DFT results

A C atom (in CH3; bonded to 3 H, and to 3 Ru of the surface) of the adsorbed product of the step OMe* → O* + CH3* (earlier: OMe is adsorbed alone) on clean Ru(0001) (surface concentration Γ = 0.99 nm⁻²) was studied in PBEsol ΔSCF on r²SCAN+rVV10 geometries (remark: not checked against measurements; the product may have lower forms), where its core-level C 1s binding-energy shift (relative to C bonded to 3 H and O in gaseous MeOH, after adding the adsorbate-free surface's work function) equals -3.07 eV.